Calculations on an Au substitutional paired with an interstitial vanadium atom in elemental silicon-I (charge 0, spin 1, about C3v symmetry, nucleus: Si with 4 Si at 2.32 to 2.42 Å and 1 V at 2.51 Å, 2.51 Å from the atom with the most spin, mean of 3 alike) with DD-PBE0 on HSE06 geometries (remark: the isotropic part lacks core polarization) yield a ²⁹Si isotropic hyperfine coupling constant of 23.3 MHz and a ²⁹Si dipolar hyperfine coupling T (A∥ = a$_{iso}$ + 2T) of 1.64 MHz.
Calculations on a Sc-on-Si substitution paired with interstitial C in 4H-carborundum (4H polytype, charge 0, spin 1/2, on the quasi-cubic site of Si, about Cs symmetry, nucleus: Si with 4 C at 1.75 to 1.86 Å, 2.82 Å from the atom with the most spin) with PBEsol on HSE06 geometries (remark: the isotropic part lacks core polarization) yield a ²⁹Si isotropic hyperfine coupling constant of -73.1 MHz and a ²⁹Si dipolar hyperfine coupling T (A∥ = a$_{iso}$ + 2T) of -11.8 MHz.